Formula & Symmetry & System & Method & Electron work function (of the face with Ir) [eV] \\
\hline
Co & P63/mmc & cleavage through a sheet of Ir on Co sites in the (0001) plane, 4.78 Ir per nm² or 1 per 4 primitive cells of the plane, neutral cell, cut between atomic planes 1.98 Å apart, with Ir on the relaxed surface after cleaving & DFT (PBEsol) & 5.34 \\